Computed values

(332) cubic ordered In1.5Ga0.5O3 surface (Ia-3, #206), terminated by 2 O (out of In4O8) over O, half a plane of In2O2, 2 Ga, In2O (out of In2O2) and O, from the bulk band edges / r2SCAN / conduction band minimum below the vacuum level 4.87 eV
(210) orthorhombic NbZrP surface (Pnma, #62), terminated by P over Zr / r2SCAN / displacement of surface phosphorus atoms away from the middle of the slab -0.04 Å